CoTiAl2 (space group R3m) / PET-OMat-S (machine-learned potential) / elastic stiffness coefficient c44: 23.33 GPa / Poisson's ratio νH in the Hill approximation: 0.418 / vL (polycrystal): 5.317 km s⁻¹ / transverse wave speed cT in a polycrystalline solid: 1.994 km s⁻¹ / Debye temperature derived from elastic moduli: 275.2 K
ordered Ga0.5In0.5Sb (space group P3m1, no. 156) / PET-OMAD-S (machine-learned potential) / elastic stiffness coefficient c44: 18.77 GPa
KNa2AsO4 (space group I-42m, no. 121) / SevenNet-l3i5 (machine-learned potential) / elastic stiffness coefficient c44: 24.56 GPa / Poisson's ratio νH in the Hill approximation: 0.298 / vL (polycrystal): 4.721 km s⁻¹ / transverse wave speed cT in a polycrystalline solid: 2.534 km s⁻¹ / Debye temperature derived from elastic moduli: 335.5 K
Hf5Al2C3 (space group R-3m, no. 166) / PET-OMAD-S (machine-learned potential) / elastic stiffness coefficient c44: 96.57 GPa / Poisson's ratio νH in the Hill approximation: 0.217 / vL (polycrystal): 5.042 km s⁻¹ / transverse wave speed cT in a polycrystalline solid: 3.030 km s⁻¹ / Debye temperature derived from elastic moduli: 399.9 K
ordered CdSe0.5Te0.5 (space group P3m1, no. 156) / PET-MAD-S 1.6+D3(BJ) (machine-learned potential) / elastic stiffness coefficient c44: 4.79 GPa / Poisson's ratio νH in the Hill approximation: 0.412 / vL (polycrystal): 3.076 km s⁻¹ / transverse wave speed cT in a polycrystalline solid: 1.187 km s⁻¹ / Debye temperature derived from elastic moduli: 127.0 K
AlCo6P4 (space group P-6m2) / PET-OMat-S (machine-learned potential) / elastic stiffness coefficient c44: 65.33 GPa / Poisson's ratio νH in the Hill approximation: 0.331 / vL (polycrystal): 6.766 km s⁻¹ / transverse wave speed cT in a polycrystalline solid: 3.398 km s⁻¹ / Debye temperature derived from elastic moduli: 506.7 K
CaTa2O6 (space group P42/mnm, no. 136) / PET-OMat-S (machine-learned potential) / elastic stiffness coefficient c44: 54.22 GPa / Poisson's ratio νH in the Hill approximation: 0.306 / vL (polycrystal): 6.225 km s⁻¹ / transverse wave speed cT in a polycrystalline solid: 3.294 km s⁻¹ / Debye temperature derived from elastic moduli: 467.4 K
Cd2HgSe3 (space group P3m1) / PBEsol+D3(BJ) / elastic stiffness coefficient c44: 9.71 GPa / Poisson's ratio νH in the Hill approximation: 0.411 / vL (polycrystal): 3.435 km s⁻¹ / transverse wave speed cT in a polycrystalline solid: 1.335 km s⁻¹ / Debye temperature derived from elastic moduli: 149.7 K